Within r2SCAN, CsAuH4 (space group C2/c) is found to have an average atomic basin volume of cesium from Bader analysis of 40.1 Å³, an average atomic basin volume of gold from Bader analysis of 31.5 Å³ and an average atomic basin volume of hydrogen from Bader analysis of 11.5 Å³.

Within r2SCAN, PdMg₄Ba (space group #51) is found to have an average atomic basin volume of barium from Bader analysis of 33.1 Å³, an average atomic basin volume of magnesium from Bader analysis of 17.8 Å³ and an average atomic basin volume of palladium from Bader analysis of 54.9 Å³.

La₅P₄F (space group #79) was studied in r2SCAN+rVV10, where its average atomic basin volume of lanthanum from Bader analysis equals 23.3 Å³, its average atomic basin volume of phosphorus from Bader analysis equals 32.1 Å³ and its average atomic basin volume of fluorine from Bader analysis equals 16.9 Å³.

FeNbN (space group P4/nmm) was studied in r2SCAN, where its average atomic basin volume of iron from Bader analysis equals 12.0 Å³, its average atomic basin volume of niobium from Bader analysis equals 11.3 Å³ and its average atomic basin volume of nitrogen from Bader analysis equals 10.0 Å³.

Within r2SCAN, NiCu₂S₃ (space group #9) is found to have an average atomic basin volume of copper from Bader analysis of 12.6 Å³, an average atomic basin volume of nickel from Bader analysis of 11.9 Å³ and an average atomic basin volume of sulfur from Bader analysis of 21.5 Å³.

ZnY₄Se₂S (space group #10) was studied in r2SCAN, where its average atomic basin volume of yttrium from Bader analysis equals 16.3 Å³, its average atomic basin volume of zinc from Bader analysis equals 31.7 Å³, its average atomic basin volume of selenium from Bader analysis equals 31.8 Å³ and its average atomic basin volume of sulfur from Bader analysis equals 28.4 Å³.

FeNiN (space group #123) was studied in r2SCAN, where its average atomic basin volume of nickel from Bader analysis equals 11.5 Å³, its average atomic basin volume of iron from Bader analysis equals 9.0 Å³ and its average atomic basin volume of nitrogen from Bader analysis equals 8.7 Å³.

Within r2SCAN+rVV10, Ba₆S₅ (space group #12) is found to have an average atomic basin volume of barium from Bader analysis of 31.3 Å³ and an average atomic basin volume of sulfur from Bader analysis of 37.3 Å³.

AgTi2(AsO4)3 (space group R-3c) was studied in r2SCAN, where its average atomic basin volume of silver from Bader analysis equals 21.9 Å³, its average atomic basin volume of titanium from Bader analysis equals 6.8 Å³, its average atomic basin volume of arsenic from Bader analysis equals 7.8 Å³ and its average atomic basin volume of oxygen from Bader analysis equals 16.0 Å³.

Within r2SCAN, VLaCa₂N₄ (space group #31) is found to have an average atomic basin volume of calcium from Bader analysis of 13.4 Å³, an average atomic basin volume of lanthanum from Bader analysis of 21.9 Å³, an average atomic basin volume of vanadium from Bader analysis of 8.3 Å³ and an average atomic basin volume of nitrogen from Bader analysis of 18.9 Å³.

Within r2SCAN+rVV10, Pd₂Te₃ (space group #167) is found to have an average atomic basin volume of palladium from Bader analysis of 18.4 Å³ and an average atomic basin volume of tellurium from Bader analysis of 28.6 Å³.

Al₂CuSe₄ (space group #111) was studied in r2SCAN, where its average atomic basin volume of copper from Bader analysis equals 15.0 Å³, its average atomic basin volume of aluminum from Bader analysis equals 6.3 Å³ and its average atomic basin volume of selenium from Bader analysis equals 34.0 Å³.

Within r2SCAN+rVV10, Bi₂Ba₅OS (space group #123) is found to have an average atomic basin volume of barium from Bader analysis of 29.8 Å³, an average atomic basin volume of bismuth from Bader analysis of 59.0 Å³, an average atomic basin volume of oxygen from Bader analysis of 16.8 Å³ and an average atomic basin volume of sulfur from Bader analysis of 47.9 Å³.

CsI4 (space group P21/c) was studied in r2SCAN+rVV10, where its average atomic basin volume of cesium from Bader analysis equals 39.1 Å³ and its average atomic basin volume of iodine from Bader analysis equals 47.1 Å³.

Within r2SCAN+rVV10, C₉H₁₃Cl₂N₃O (space group #2) is found to have an average atomic basin volume of carbon from Bader analysis of 9.9 Å³, an average atomic basin volume of hydrogen from Bader analysis of 4.1 Å³, an average atomic basin volume of oxygen from Bader analysis of 18.6 Å³, an average atomic basin volume of nitrogen from Bader analysis of 12.2 Å³ and an average atomic basin volume of chlorine from Bader analysis of 33.6 Å³.

Within r2SCAN, Al₆Ga₂La (space group #123) is found to have an average atomic basin volume of lanthanum from Bader analysis of 22.6 Å³, an average atomic basin volume of gallium from Bader analysis of 24.9 Å³ and an average atomic basin volume of aluminum from Bader analysis of 15.6 Å³.

Within r2SCAN+rVV10, MnHgSe₂ (space group #166) is found to have an average atomic basin volume of mercury from Bader analysis of 31.0 Å³, an average atomic basin volume of manganese from Bader analysis of 10.1 Å³ and an average atomic basin volume of selenium from Bader analysis of 25.5 Å³.

Ca2Ag4Zn3Ga (space group P-4m2) was studied in r2SCAN, where its average atomic basin volume of calcium from Bader analysis equals 15.0 Å³, its average atomic basin volume of silver from Bader analysis equals 24.3 Å³, its average atomic basin volume of zinc from Bader analysis equals 18.6 Å³ and its average atomic basin volume of gallium from Bader analysis equals 19.8 Å³.

Ir₂ZnS₄ (space group #227) was studied in r2SCAN, where its average atomic basin volume of zinc from Bader analysis equals 14.8 Å³, its average atomic basin volume of iridium from Bader analysis equals 15.5 Å³ and its average atomic basin volume of sulfur from Bader analysis equals 19.8 Å³.

HfSrF₆ (space group #14) was studied in r2SCAN, where its average atomic basin volume of strontium from Bader analysis equals 17.3 Å³, its average atomic basin volume of hafnium from Bader analysis equals 9.4 Å³ and its average atomic basin volume of fluorine from Bader analysis equals 15.9 Å³.

Within r2SCAN, GaAu₂Ca₆ (space group #69) is found to have an average atomic basin volume of calcium from Bader analysis of 19.0 Å³, an average atomic basin volume of gold from Bader analysis of 53.0 Å³ and an average atomic basin volume of gallium from Bader analysis of 48.0 Å³.

CuZr₃ (space group #44) was studied in r2SCAN, where its average atomic basin volume of zirconium from Bader analysis equals 20.1 Å³ and its average atomic basin volume of copper from Bader analysis equals 20.9 Å³.

Within r2SCAN, Ru₂SbTe₃ (space group #6) is found to have an average atomic basin volume of ruthenium from Bader analysis of 18.1 Å³, an average atomic basin volume of antimony from Bader analysis of 23.9 Å³ and an average atomic basin volume of tellurium from Bader analysis of 25.8 Å³.

Mn₂Cr (space group #194) was studied in r2SCAN, where its average atomic basin volume of chromium from Bader analysis equals 14.3 Å³ and its average atomic basin volume of manganese from Bader analysis equals 14.5 Å³.

Au₂PdLa₆N (space group #14) was studied in r2SCAN, where its average atomic basin volume of lanthanum from Bader analysis equals 26.9 Å³, its average atomic basin volume of palladium from Bader analysis equals 30.8 Å³, its average atomic basin volume of gold from Bader analysis equals 37.8 Å³ and its average atomic basin volume of nitrogen from Bader analysis equals 15.8 Å³.

Within r2SCAN+rVV10, Ba₄Ge₃S₉Cl₂ (space group #173) is found to have an average atomic basin volume of barium from Bader analysis of 27.1 Å³, an average atomic basin volume of germanium from Bader analysis of 12.8 Å³, an average atomic basin volume of sulfur from Bader analysis of 31.8 Å³ and an average atomic basin volume of chlorine from Bader analysis of 32.4 Å³.

Within r2SCAN, BaCa2Zn3 (space group P4/mmm) is found to have an average atomic basin volume of barium from Bader analysis of 30.2 Å³, an average atomic basin volume of calcium from Bader analysis of 15.6 Å³ and an average atomic basin volume of zinc from Bader analysis of 33.8 Å³.

Ga₄AuIr₃Sr₂ (space group #115) was studied in r2SCAN, where its average atomic basin volume of strontium from Bader analysis equals 17.5 Å³, its average atomic basin volume of iridium from Bader analysis equals 25.9 Å³, its average atomic basin volume of gold from Bader analysis equals 23.0 Å³ and its average atomic basin volume of gallium from Bader analysis equals 14.7 Å³.

Within r2SCAN+U, Mo₂NpK₃O₁₀ (space group #2) is found to have an average atomic basin volume of potassium from Bader analysis of 20.2 Å³, an average atomic basin volume of neptunium from Bader analysis of 15.8 Å³, an average atomic basin volume of molybdenum from Bader analysis of 11.0 Å³ and an average atomic basin volume of oxygen from Bader analysis of 18.1 Å³.

VBeLa₃S₇ (space group #173) was studied in r2SCAN, where its average atomic basin volume of lanthanum from Bader analysis equals 21.0 Å³, its average atomic basin volume of beryllium from Bader analysis equals 2.0 Å³, its average atomic basin volume of vanadium from Bader analysis equals 9.6 Å³ and its average atomic basin volume of sulfur from Bader analysis equals 27.7 Å³.

Within r2SCAN+rVV10, Hg₂LiNaCl₆ (space group #148) is found to have an average atomic basin volume of sodium from Bader analysis of 8.6 Å³, an average atomic basin volume of lithium from Bader analysis of 3.6 Å³, an average atomic basin volume of mercury from Bader analysis of 23.5 Å³ and an average atomic basin volume of chlorine from Bader analysis of 29.0 Å³.

Within r2SCAN, Pd8SbSe2 (space group C2/m) is found to have an average atomic basin volume of palladium from Bader analysis of 15.9 Å³, an average atomic basin volume of antimony from Bader analysis of 16.8 Å³ and an average atomic basin volume of selenium from Bader analysis of 17.9 Å³.